Simulation summary

According to DFT (LDA), CS2 (space group No. 62) has a calculated band gap of 3.2 eV.
At the DFT-HSE06 level, Cd2SSe3Te2Zn4 (space group No. 8) (biaxially strained by -3% in the (001) plane) shows a calculated band gap of 1.8 eV.
According to TASK, Pb2CdCl6 (space group P-31m) has a calculated band gap of 4.9 eV.
At the HSE06@PBE level, O3W (space group No. 113) (under +4.5% shear between [110] and [001]) shows a calculated band gap of 2.8 eV. In the lab, unstrained O3W (γ, monoclinic I) shows a band gap of 2.6 eV (298 K).
At the HSE06+D3 level, Se2W (space group No. 187) ((0001)-plane biaxial strain: +3%, cell clamped out of plane) shows a calculated band gap of 1.3 eV. Experimentally, unstrained Se2W (2H) has a band gap of 1.2 eV (indirect, bulk, approximate).
According to DFT-PBEsol, ordered Mo0.25W0.75Rh2 (space group No. 6) has a calculated band gap of 0.0 eV.
At the vdW-DF3-opt1 level, C6H10INPbS2 (space group No. 2) shows a calculated band gap of 2.9 eV.
At the DFT-HSE06 level, ordered In0.2Ga0.2Al0.6Sb (space group No. 160) (biaxially strained by -3% in the (0001) plane) shows a calculated band gap of 1.0 eV.
At the SCAN level, AgO2Tl (space group No. 166) (biaxially strained by +3.6% in the (11-20) plane) shows a calculated band gap of 0.0 eV.
At the DFT-HSE06 level, Cu4IrTi (space group No. 216) (biaxially strained by -1.2% in the (001) plane) shows a calculated band gap of 0.0 eV.
According to DFT-r2SCAN, Ti3NiGe2Si2 (space group Pmm2) has a calculated band gap of 0.0 eV.
At the HLE17 level, Al3Ga2P2As3 (space group Cm) shows a calculated band gap of 2.1 eV.